tetragonal ZnCd2Mg3Te6 (space group P-4m2, tetragonal), +1.5% [001] uniaxial strain, lateral dimensions fixed by HSE06 hybrid DFT → mean nearest-neighbour distance 2.788 Å, shortest center-to-vertex distance in the Zn coordination polyhedron 2.715 Å, longest Zn–X distance (X = first-shell neighbor) 2.715 Å
cubic CoV3 (space group Pm-3n, cubic), +2% equibiaxial strain in (110), other strain components zero by r2SCAN meta-GGA → mean nearest-neighbour distance 2.399 Å, shortest center-to-vertex distance in the V coordination polyhedron 2.330 Å, longest V–X distance (X = first-shell neighbor) 2.887 Å
BaCuTiH6 (space group F-43m), on the lattice of SrCuTiH6 by DFT (PBEsol) → mean nearest-neighbour distance 1.895 Å, ⟨dNN⟩ (Ba site, 12-fold coordination) 2.618 Å
trigonal Ga5InP2Sb4 (space group P3m1, trigonal), +1.5% equibiaxial strain in (0001), other strain components zero by r2SCAN meta-GGA → mean nearest-neighbour distance 2.560 Å, shortest center-to-vertex distance in the P coordination polyhedron 2.384 Å, longest P–X distance (X = first-shell neighbor) 2.563 Å
rhombohedral Ni2CoSi4 (space group R-3m, rhombohedral), constrained to the CoNi2Ge4 lattice by r2SCAN meta-GGA → mean nearest-neighbour distance 2.377 Å, mean radius of the first coordination shell around the silicon site 2.466 Å
hexagonal YGe2 (space group P6/mmm, hexagonal), constrained to the YSi2 lattice by r2SCAN meta-GGA → mean nearest-neighbour distance 2.598 Å, ⟨dNN⟩ (Ge site, 3-fold coordination) 2.355 Å
cubic Ti6Sc2N (space group Fm-3m, cubic), +3% [001] uniaxial strain, lateral dimensions fixed by r2SCAN meta-GGA → mean nearest-neighbour distance 2.327 Å, shortest center-to-vertex distance in the Ti coordination polyhedron 2.124 Å, longest Ti–X distance (X = first-shell neighbor) 2.166 Å
triclinic Ca2Se3 (space group P-1, triclinic), constrained to the Ba2Se3 lattice by DFT (PBEsol) → mean nearest-neighbour distance 2.857 Å, ⟨dNN⟩ (Ca site, 9-fold coordination) 3.394 Å
trigonal Mn3Fe7 (space group P3m1, trigonal), under +6.75% shear between [0001] and [11-20] by r2SCAN meta-GGA → mean nearest-neighbour distance 2.332 Å, shortest center-to-vertex distance in the Mn coordination polyhedron 2.337 Å, longest Mn–X distance (X = first-shell neighbor) 2.639 Å
hexagonal NbSc2B6 (space group P6/mmm, hexagonal), under +3.6% shear between [11-20] and [1-100] by r2SCAN meta-GGA → mean nearest-neighbour distance 2.001 Å, shortest center-to-vertex distance in the B coordination polyhedron 1.758 Å, longest B–X distance (X = first-shell neighbor) 1.865 Å
cubic InSe (space group Pm-3m, cubic), constrained to the InTe lattice by r2SCAN meta-GGA → mean nearest-neighbour distance 3.343 Å, ⟨dNN⟩ (Se site, 8-fold coordination) 3.343 Å
rhombohedral Al2In3As2Sb3 (space group R3m, rhombohedral), constrained to the In3Al2P2Sb3 lattice by r2SCAN meta-GGA → mean nearest-neighbour distance 2.602 Å, ⟨dNN⟩ (As site, 4-fold coordination) 2.613 Å
tetragonal PbNi5Ge (space group P4/mmm, tetragonal), constrained to the Pt5PbGe lattice by DFT (PBEsol) → mean nearest-neighbour distance 2.589 Å, mean radius of the first coordination shell around the nickel site 2.736 Å
rhombohedral PAt3 (space group R-3, rhombohedral), +1.5% equibiaxial strain in (0001), other strain components zero by rev-vdW-DF2 → mean nearest-neighbour distance 2.744 Å, shortest center-to-vertex distance in the P coordination polyhedron 2.744 Å, longest P–X distance (X = first-shell neighbor) 3.138 Å
trigonal Sn2HfSSe5 (space group P3m1, trigonal), +1.5% [1-100] uniaxial strain, lateral dimensions fixed by HSE06+D3 → mean nearest-neighbour distance 2.658 Å, shortest center-to-vertex distance in the Se coordination polyhedron 2.681 Å, longest Se–X distance (X = first-shell neighbor) 2.706 Å
Au3Cu (space group Pmmn) by r2SCAN meta-GGA → mean nearest-neighbour distance 2.785 Å, unit-cell parameter a 4.675 Å, cell length b 5.581 Å, c lattice constant 4.961 Å, ⟨dNN⟩ (Cu site, 12-fold coordination) 2.833 Å